formula, symmetry, system, functional, result, measured
MoCoNi2, I-4m2, -, DFT-r2SCAN, shear modulus 105 GPa; Young's modulus 274 GPa; Poisson ratio 0.31; density 9.73 g/cm³; hydrostatic bulk modulus 234 GPa; universal anisotropy index 0.74, -
Ba3Mg2In7, R-3m, -, DFT-r2SCAN, mean Bader basin volume (Ba) 30.0 Å³; mean Bader basin volume (Mg) 9.7 Å³; mean Bader basin volume (In) 34.9 Å³, -
RhSnSb, P21/c, -, DFT-r2SCAN, volume 22 Å³ per atom, -
Y3PtSi3, C2/m, -, DFT-r2SCAN, nearest neighbours (Pt–Si) 2.47 Å; nearest neighbours (Si–Si) 2.48 Å; nearest neighbours (Y–Si) 2.95 Å, -
LaPdCuGe2, I-4m2, -, DFT-r2SCAN, "electrons per atom (filled shells, Cu 3d) 9.7; band centre from the Fermi level (filled shells, Cu 3d) -3.17 eV; electrons per atom (filled shells, Ge 4s) 1.4; band centre from the Fermi level (filled shells, Ge 4s) -8.88 eV; electrons per atom (filled shells, Ge 4p) 3.0; band centre from the Fermi level (filled shells, Ge 4p) -3.06 eV", -
In4Ga3Sn, Pc, -, DFT-r2SCAN, resistivity times mean free path along worst axis 16.4 ×10⁻¹⁶ Ω m², -
LaY2Bi2, P4/mbm, -, r²SCAN+rVV10, elastic constant (C11) 117 GPa; elastic constant (C12) 40.1 GPa; elastic constant (C13) 27.4 GPa; elastic constant (C33) 105 GPa; elastic constant (C44) 33.4 GPa; elastic constant (C66) 41.5 GPa, -
Na4EuSi2Se6, C2, -, DFT-HSE06, calculated band gap 2.6 eV, -
AcBrF2, Cmcm, -, DFT-r2SCAN, nearest neighbours (Ac–F) 2.53 Å; nearest neighbours (Ac–Br) 3.17 Å, -
Zr4AuZnC2, P-6m2, -, DFT-r2SCAN, "electrons per atom (filled shells, C 2p) 3.3; band centre from the Fermi level (filled shells, C 2p) -3.11 eV", -
VOF3, Pca21, -, r²SCAN+rVV10, mean electron mass 12.00 electron masses, -
Ni3Zn2Ge, P-3m1, -, DFT-r2SCAN, energy of formation -0.2 eV per atom, -
Li2VBr2Cl2, Cmmm, -, r²SCAN+U, mean Bader charge (Li) 0.92 e; mean Bader charge (V) 1.37 e; mean Bader charge (Br) -0.74 e; mean Bader charge (Cl) -0.86 e, -
Na2AgHgCl5, Cmc21, -, r²SCAN+rVV10, nearest neighbours (Hg–Cl) 2.48 Å; nearest neighbours (Ag–Cl) 2.51 Å; nearest neighbours (Na–Cl) 2.78 Å, -
SmCo4B4, P42/n, -, DFT-r2SCAN, net moment without 4f moments 0.00 μB per formula unit, -
Sc4Pd2In5, P2/m, -, DFT-r2SCAN, volume 21 Å³ per atom, -
VSe2, R3m, -, r²SCAN+rVV10, electron mass (in the ab plane) 0.87 m_e, -
Ba3Au2Sb2, C2/m, -, r²SCAN+rVV10, states at Fermi level with spin-orbit coupling 0.49 per eV per atom, -
La5Y3P8, R-3m, -, r²SCAN+rVV10, elastic constant (C11) 147 GPa; elastic constant (C12) 41.7 GPa; elastic constant (C13) 54.7 GPa; elastic constant (C33) 137 GPa; elastic constant (C44) 66.0 GPa; elastic constant (C14) -17.7 GPa, -
hollandite BaRu6O12, P4/n, recoil-free γ-ray resonance absorption by ruthenium-99, DFT-r2SCAN, mean isomer shift against Ru metal -0.36 mm/s, -
Cs2KAgF6, Fm-3m, -, DFT-r2SCAN, electron density of states mass 25 m_e; effective density of conduction states at 300 K 3.1e+21 per cm³; distance to the next conduction band of its spin 0.00 eV; hole density of states mass 36 m_e; effective density of valence states at 300 K 5.3e+21 per cm³; distance to the next valence band of its spin 0.00 eV, -
Pd4Au3Sb2, C2/m, -, DFT-r2SCAN, "electrons per atom (filled shells, Pd 4d) 9.4; band centre from the Fermi level (filled shells, Pd 4d) -2.93 eV; electrons per atom (filled shells, Au 5d) 9.7; band centre from the Fermi level (filled shells, Au 5d) -4.47 eV; electrons per atom (filled shells, Sb 5s) 1.7; band centre from the Fermi level (filled shells, Sb 5s) -9.83 eV", -
Au3ZnAl, Cmcm, -, DFT-r2SCAN, states at Fermi level with spin-orbit coupling 0.24 per eV per atom, -
MgCO3, Pnma, -, DFT-r2SCAN, shear modulus 59.9 GPa; Young's modulus 152 GPa; Poisson ratio 0.27; density 2.92 g/cm³; hydrostatic bulk modulus 110 GPa; universal anisotropy index 0.42, "MgCO3 (R-3c): Poisson's ratio 0.25; MgCO3 (magnesite, R-3c): shear modulus 68 GPa, Young's modulus 169.7 GPa, density 3.04 g/cm³, bulk modulus 114 GPa"